We ran r2SCAN on La₃Pb₃PdPt₂ (space group P6̄2m) and found that its Fermi-level density of states is 0.42 per eV per atom.